Simulation summary

formula	symmetry	case	theory	result
intermetallic Ti₂W₅	C2/m	-	DFT (PBEsol)	frequency of the lowest Γ-point optical mode (negative values denote imaginary frequencies) 114.1 cm⁻¹
indium scandium nitride (InSc₄N₅)	I4/m	+1.5% biaxial strain in the (001) plane, other dimensions held	DFT (PBEsol)	directionally averaged hole effective mass (harmonic mean) 0.432 m_0; E(ε) − E(0) 7.148 meV/atom; mean in-plane stress σ∥ (positive = tensile) 6.687 GPa
Ti₃SiC	Pm3̄m	-	OFR2	atomic volume 13.8 Å3/atom
Nb₉AsO₂₅	P4/n	+1.5% uniaxial strain along [110]	HSEsol	calculated energy gap 3.68 eV